the reaction Al(CH3)Cl* → Al(CH3)* + Cl* on Al-terminated Al3Ti(110)
functional: r²SCAN+rVV10//rev-vdW-DF2
remark: this method puts whole depositions too far uphill
reaction energy at infinite separation of the adsorbed species: 0.26 eV